Calculated properties

cubic AgCu₄Sn (F4̄3m, no. 216), Cd at the Sn position, substitution level 1/4 by DFT (r2SCAN) -> density of states within about 0.4 eV of the Fermi level 0.346 states/eV per atom
delta-Al3Ni2 (P-3m1), Si substituting for Ni, 1 in 18 by N12 -> substitution energy 1.23 eV
orthorhombic Ag₂CdGeSe₂Te₂ (Fmm2, no. 42) by HISS+SOC -> theoretical band gap 0.62 eV
FeCoSi (Pnma), (010) surface, 3.7 Å film by DFT (LDA) -> work function 4.85 eV
Ta3Pt4, (110) film, about 7 Å thick by DFT-PBEsol -> density of states within about 0.2 eV of the Fermi level 0.643 states/eV per atom
tetragonal Zr₄N₅ (I4/m, no. 87), (100) surface plane, 10.8-Å-thick slab by DFT (r2SCAN) -> mean distance to the nearest neighbour 2.104 Å, distance between the film's outermost nuclei 10.13 Å, shortest distance between two atoms 1.977 Å
MoRh2Cu (I4/mmm), neutral Mo vacancy, 32-atom cell, from the pure elements by DFT (r2SCAN) -> formation energy 2.91 eV
BeCuAgCl4 (I-4) by GFN1-xTB (tight binding) -> volume 23.9 Å³/atom
In2Ga2SSe3 (P3m1) by HSE06+D3(BJ) (remark: doubtful: it includes the strain energy of another functional's geometry) -> formation energy -0.61 eV/atom
cubic SrPd₄Ag (F4̄3m, no. 216), Zr at the Sr position, substitution level 1/4 by MS1 (remark: doubtful: it includes the strain energy of another functional's geometry) -> substitution energy -0.91 eV
V3Ru (Fm-3m) by optB88-vdW -> density of states within about 0.4 eV of the Fermi level 0.701 states/eV per atom
rhombohedral CsRb₂Au₃As₂ (R3̄m, no. 166), neutral vacancy on the Cs sublattice, 32 atoms per supercell, pure elements as reference by hybrid DFT (HSE06) (remark: doubtful: it includes the strain energy of another functional's geometry) -> formation energy 2.11 eV